Simulation summary

1. (101)-oriented SrRh2Ge2 surface [I4/mmm], 7.9 Å thick film: DFT (PBE) density of states N(E) averaged over approximately E_F ± 0.2 eV 0.689 states/eV per atom
2. zinc monoselenide (ZnSe), (110) surface, 15.9 Å thick film: HSE06@PBE calculated minimum direct band gap 2.645 eV [measured: bulk ZnSe (F-43m): band gap = 2.71 eV (direct)]